Crystal  Symmetry  System  Functional  Remark  Result
diamond (carbon)  -  O–vacancy complex (OC–VC), charge +1, spin 1/2, about Cs symmetry, nucleus: C with 4 C at 1.53 to 1.55 Å, 2.42 Å from the atom with the most spin, mean of 2 alike, the higher in isotropic coupling's size of 2 such  r2SCAN on HSE06 geometries  may be spin-contaminated; in a test radical the isotropic part was over 25% off the all-electron value  isotropic ¹³C hyperfine coupling a 34.0 MHz; axial ¹³C hyperfine coupling b (A∥ = a + 2b) 4.98 MHz
zinc-blende indium phosphide  F4̄3m  Rh incorporated on the In sublattice (RhIn), N↑ − N↓ equivalent to 2 μB at q = 0 and 3 μB at q = -1  r2SCAN  the spin is unsure; such values missed their lab check  emission width at 0 K (electron capture at charge 0) 0.13 eV; emission width at 0 K (hole capture at charge -1) 0.12 eV